Calculated properties

CHCHCCHCHCO adsorbed on the Rh (100) facet
functional: rev-vdW-DF2
nearest-neighbour C_ads–Rh_surf distance: 1.98 Å
nearest-neighbour O_ads–Rh_surf distance: 2.18 Å
maximum C-C bond length within the adsorbate: 1.45 Å
intra-adsorbate C–O bond length: 1.34 Å